Calculated properties

LiThPt2Ga2 in P-3m1 by r2SCAN => real relative permittivity (n² − k²) at 633 nm -6.6, optical dielectric constant (imaginary part, 633 nm) 11
Cl5NaU in C2/c, No. 15 by r²SCAN+U shifted to the HSE06 gap => long-wavelength refractive index 1.68, clamped-ion dielectric permittivity ε(∞) 2.84, refractive index at 589 nm 1.71, birefringence in the long-wavelength limit 0.068, Δn(589 nm) 0.075, Abbe no. 31